Calculated properties

PBE0 run on rutile MnF2, neutral F vacancy (VF), 24 atoms/cell finished: calculated largest E_g near the Fermi energy = 2.185 eV, calculated energy gap between occupied and unoccupied states = 2.078 eV, total spin moment per cell = 1 μ_B, maximum atom-resolved spin moment = 4.711 μ_B [expt.: undoped MnF2 (rutile, P42/mnm): band gap 9.0 eV]
GGA-PBE run on Mo3TeSe5, sheet (remark: doubtful: the cell and its end members may not have kept one structure) finished: ΔE_mix vs. isostructural 2D MoTe2 and 2D MoSe2 = 5.992 meV per atom
PBE+U run on AgCuBr2 (R3m, no. 160) finished: directional harmonic mean hole mass ⟨1/m_h*⟩⁻¹ = 0.638 m_e
GGA-PBE run on Ga4AlP5, (100)-oriented film, film thickness ~9 Å, {310}-oriented with respect to the parent cubic axes, B in place of the outermost Ga finished: ionization potential (IP) = 5.48 eV
r²SCAN run on Y2BiO2 (I4/mmm, no. 139), neutral O vacancy (VO), 25 atoms/cell finished: mean outward NN displacement Δr around the defect = 0.106 Å, maximum host-atom displacement Δr_max = 0.111 Å
HSE06@PBE run on LaSbO4 (Pbcn), (010) surface, 19.4 Å film finished: ionization potential (IP) = 6.49 eV
GGA-PBE run on MnP-type PtGe (100), 8.7 Å thick film finished: average nearest-neighbor distance = 2.499 Å, vertical distance between the film's topmost and bottommost nuclei = 7.862 Å, closest atom–atom distance = 2.465 Å
GGA-PBE run on Al5InWO12 (P1, no. 1) finished: avg. distance from Al to its 6 NNs = 1.980 Å